compound & system & method & remark & energy change upon passivation, with atoms supplied by or released as F$_2$ molecules and the Fermi energy at the center of the Al$_{0.25}$Ga$_{0.75}$N bandgap (negative when exothermic) [eV] & ΔE$_{pass}$ for HF → 1/2 H$_2$ passivation (exothermic < 0), E$_F$ at midgap of Al$_{0.25}$Ga$_{0.75}$N [eV] \\
\hline
interfacial N dangling bond backed by two Si and one Al, with F added, in Si$_3$N$_4$ on the polar faces of Al$_{0.25}$Ga$_{0.75}$N & 1.1 Å into the amorphous Si3N4 from interface 1, the metal face, (0001), of Al0.25Ga0.75N against Si3N4 & HISS & one site in one model; the site was built around H, so may be tight; a lower structure may be missing; the passivant doesn't stay bonded at the defect; the defect moves or rebonds away from this site; not checked against measurements & -1.28 & 1.76 \\